DFT results

We ran r²SCAN+rVV10 on a surface Mo atom (bonded to 10 Mo, and to C of the adsorbate; level with the adsorbate-free surface's top heavy atom; one of 2 alike) beside intact adsorbed CpH on bare (110)-oriented molybdenum surface (surface coverage 0.89 nm⁻²) and found that its shortest Mo–Mo bond length is 2.63 Å, its longest Mo–Mo bond length is 3.18 Å and its surface–adsorbate Mo–C bond length is 2.42 Å.